Calculated properties

Formula; Space group; System; Functional; Remark; Result
BaAg2SnSe2S2; C2; conduction electrons; HSE06 + SOC; -; "Seebeck coefficient at 900 K and a carrier concentration of 1e+18 cm⁻³ -487 μV K⁻¹; Seebeck coefficient at 900 K and a carrier concentration of 1e+19 cm⁻³ -294 μV K⁻¹; Seebeck coefficient at 900 K and a carrier concentration of 1e+20 cm⁻³ -130 μV K⁻¹; Seebeck coefficient at 900 K and a carrier concentration of 1e+21 cm⁻³ -67 μV K⁻¹"
Zn2Ni3O8; C2/m; holes; r²SCAN+U + SOC; The undoped crystal's own electrons and holes change the coefficient by 10 μV/K or more up to 10¹⁹ per cm³ at 900 K, and the second set's often at heavier doping and lower temperature too. Those values hang on the gap, and on giving electrons and holes the same relaxation time. HSE06 gives these bands a gap of 2.32 eV; "Seebeck coefficient at 900 K and a carrier concentration of 1e+18 cm⁻³ 7 μV K⁻¹; Seebeck coefficient at 900 K and a carrier concentration of 1e+19 cm⁻³ 534 μV K⁻¹; Seebeck coefficient at 900 K and a carrier concentration of 1e+20 cm⁻³ 402 μV K⁻¹; Seebeck coefficient at 900 K and a carrier concentration of 1e+21 cm⁻³ 206 μV K⁻¹"
double perovskite La2MgHfO6; -; p-type carriers; r²SCAN + SOC; -; "Seebeck coefficient at 900 K and a carrier concentration of 1e+18 cm⁻³ 852 μV K⁻¹; Seebeck coefficient at 900 K and a carrier concentration of 1e+19 cm⁻³ 654 μV K⁻¹; Seebeck coefficient at 900 K and a carrier concentration of 1e+20 cm⁻³ 456 μV K⁻¹; Seebeck coefficient at 900 K and a carrier concentration of 1e+21 cm⁻³ 260 μV K⁻¹"
ordered Sr0.5Ca1.5Sn; Pmc2_1; p-type carriers; r²SCAN + SOC; The undoped crystal's own electrons and holes change the coefficient by 10 μV/K or more up to 10¹⁸ per cm³ at 600 K and up to 10¹⁹ at 900 K, and the second set's often at heavier doping and lower temperature too. Those values, of which some even have their sign reversed, hang on the gap, and on giving electrons and holes the same relaxation time. r2SCAN usually makes a gap too narrow. HSE06 gives these bands a gap of 0.57 eV; "Seebeck coefficient at 900 K and a carrier concentration of 1e+18 cm⁻³ -109 μV K⁻¹; Seebeck coefficient at 900 K and a carrier concentration of 1e+19 cm⁻³ 179 μV K⁻¹; Seebeck coefficient at 900 K and a carrier concentration of 1e+20 cm⁻³ 226 μV K⁻¹; Seebeck coefficient at 900 K and a carrier concentration of 1e+21 cm⁻³ 92 μV K⁻¹"
HfNb3O6; R-3; conduction electrons; HSE06 + SOC; -; "Seebeck coefficient at 900 K and a carrier concentration of 1e+18 cm⁻³ -766 μV K⁻¹; Seebeck coefficient at 900 K and a carrier concentration of 1e+19 cm⁻³ -568 μV K⁻¹; Seebeck coefficient at 900 K and a carrier concentration of 1e+20 cm⁻³ -368 μV K⁻¹; Seebeck coefficient at 900 K and a carrier concentration of 1e+21 cm⁻³ -160 μV K⁻¹"
In2O3; Pnma; conduction electrons; HSE06 + SOC; -; "Seebeck coefficient at 900 K and a carrier concentration of 1e+18 cm⁻³ -410 μV K⁻¹; Seebeck coefficient at 900 K and a carrier concentration of 1e+19 cm⁻³ -220 μV K⁻¹; Seebeck coefficient at 900 K and a carrier concentration of 1e+20 cm⁻³ -76 μV K⁻¹"
ordered Mg0.75Zn0.25O; R-3m; p-type carriers; HSE06 + SOC; -; "Seebeck coefficient at 900 K and a carrier concentration of 1e+18 cm⁻³ 841 μV K⁻¹; Seebeck coefficient at 900 K and a carrier concentration of 1e+19 cm⁻³ 643 μV K⁻¹; Seebeck coefficient at 900 K and a carrier concentration of 1e+20 cm⁻³ 445 μV K⁻¹; Seebeck coefficient at 900 K and a carrier concentration of 1e+21 cm⁻³ 254 μV K⁻¹"
Ba3Co(CN)3; P63/m; holes; HSE06 + SOC; -; "Seebeck coefficient at 900 K and a carrier concentration of 1e+18 cm⁻³ 660 μV K⁻¹; Seebeck coefficient at 900 K and a carrier concentration of 1e+19 cm⁻³ 557 μV K⁻¹; Seebeck coefficient at 900 K and a carrier concentration of 1e+20 cm⁻³ 360 μV K⁻¹; Seebeck coefficient at 900 K and a carrier concentration of 1e+21 cm⁻³ 157 μV K⁻¹"
ZnC4O4·2H2O; C2/c; conduction electrons; r²SCAN + SOC; The electrons are so heavy that they may hop rather than move in bands, which the calculation assumes; "Seebeck coefficient at 900 K and a carrier concentration of 1e+18 cm⁻³ -849 μV K⁻¹; Seebeck coefficient at 900 K and a carrier concentration of 1e+19 cm⁻³ -651 μV K⁻¹; Seebeck coefficient at 900 K and a carrier concentration of 1e+20 cm⁻³ -452 μV K⁻¹; Seebeck coefficient at 900 K and a carrier concentration of 1e+21 cm⁻³ -252 μV K⁻¹"
Ag2In2GeSe6; Cc; holes; r²SCAN + SOC; The undoped crystal's own electrons and holes change the coefficient by 10 μV/K or more up to 10¹⁹ per cm³ at 900 K, and the second set's often at heavier doping and lower temperature too. Those values, of which some even have their sign reversed, hang on the gap, and on giving electrons and holes the same relaxation time. r2SCAN usually makes a gap too narrow. HSE06 gives these bands a gap of 1.34 eV; "Seebeck coefficient at 900 K and a carrier concentration of 1e+18 cm⁻³ -58 μV K⁻¹; Seebeck coefficient at 900 K and a carrier concentration of 1e+19 cm⁻³ 505 μV K⁻¹; Seebeck coefficient at 900 K and a carrier concentration of 1e+20 cm⁻³ 335 μV K⁻¹; Seebeck coefficient at 900 K and a carrier concentration of 1e+21 cm⁻³ 163 μV K⁻¹"
Ba4SrF10; I4/m; holes; r²SCAN + SOC; The holes are so heavy that they may hop rather than move in bands, which the calculation assumes; "Seebeck coefficient at 900 K and a carrier concentration of 1e+18 cm⁻³ 932 μV K⁻¹; Seebeck coefficient at 900 K and a carrier concentration of 1e+19 cm⁻³ 734 μV K⁻¹; Seebeck coefficient at 900 K and a carrier concentration of 1e+20 cm⁻³ 536 μV K⁻¹; Seebeck coefficient at 900 K and a carrier concentration of 1e+21 cm⁻³ 338 μV K⁻¹"
Cu2ZnGeTe4; I-4; holes; HSE06 + SOC; -; "Seebeck coefficient at 900 K and a carrier concentration of 1e+18 cm⁻³ 10 μV K⁻¹; Seebeck coefficient at 900 K and a carrier concentration of 1e+19 cm⁻³ 230 μV K⁻¹; Seebeck coefficient at 900 K and a carrier concentration of 1e+20 cm⁻³ 198 μV K⁻¹; Seebeck coefficient at 900 K and a carrier concentration of 1e+21 cm⁻³ 82 μV K⁻¹"
Ta2Rh2GaSb; I-42d; electrons; HSE06 + SOC; -; "Seebeck coefficient at 900 K and a carrier concentration of 1e+18 cm⁻³ -613 μV K⁻¹; Seebeck coefficient at 900 K and a carrier concentration of 1e+19 cm⁻³ -418 μV K⁻¹; Seebeck coefficient at 900 K and a carrier concentration of 1e+20 cm⁻³ -229 μV K⁻¹; Seebeck coefficient at 900 K and a carrier concentration of 1e+21 cm⁻³ -86 μV K⁻¹"
BaTe3O8; C2/c; conduction electrons; r²SCAN + SOC; -; "Seebeck coefficient at 900 K and a carrier concentration of 1e+18 cm⁻³ -714 μV K⁻¹; Seebeck coefficient at 900 K and a carrier concentration of 1e+19 cm⁻³ -515 μV K⁻¹; Seebeck coefficient at 900 K and a carrier concentration of 1e+20 cm⁻³ -319 μV K⁻¹; Seebeck coefficient at 900 K and a carrier concentration of 1e+21 cm⁻³ -130 μV K⁻¹"
Ca6GeO8; Fm-3m; electrons; HSE06 + SOC; -; "Seebeck coefficient at 900 K and a carrier concentration of 1e+18 cm⁻³ -526 μV K⁻¹; Seebeck coefficient at 900 K and a carrier concentration of 1e+19 cm⁻³ -329 μV K⁻¹; Seebeck coefficient at 900 K and a carrier concentration of 1e+20 cm⁻³ -149 μV K⁻¹"
Sr3Al2Sn2; Immm; conduction electrons; r²SCAN + SOC; The undoped crystal's own electrons and holes change the coefficient by 10 μV/K or more up to 10²¹ per cm³ at 300 K, up to 10²¹ at 600 K and up to 10²¹ at 900 K, and the second set's often at heavier doping and lower temperature too. Those values hang on the overlap, and on giving electrons and holes the same relaxation time. r2SCAN can close a real gap. HSE06 gives these bands no gap; "Seebeck coefficient at 900 K and a carrier concentration of 1e+18 cm⁻³ -10 μV K⁻¹; Seebeck coefficient at 900 K and a carrier concentration of 1e+19 cm⁻³ -10 μV K⁻¹; Seebeck coefficient at 900 K and a carrier concentration of 1e+20 cm⁻³ -9 μV K⁻¹; Seebeck coefficient at 900 K and a carrier concentration of 1e+21 cm⁻³ -8 μV K⁻¹"